compound; space group; case; method; film's refractive index n at 248 nm; film's extinction coefficient k at 248 nm
delafossite AgRhO2; -; gap: HSE06, wavelength: 248, period: 100, width: 30, height: 150; PBEsol with the gap of HSE06, with independent particles; 2.92; 1.66
MnAl6C4; P-3m1; gap: HSE06, wavelength: 248, period: 100, width: 30, height: 150; r²SCAN, with independent particles; 3.15; 1.58